First-principles data

1. MnMoZr (121) surface (space group No. 74): DFT (r2SCAN) γ_surf 2.2 J m-2
2. FeZnLuO4 (10-14) surface (space group No. 160): r2SCAN+U γ_surf 1.3 J m-2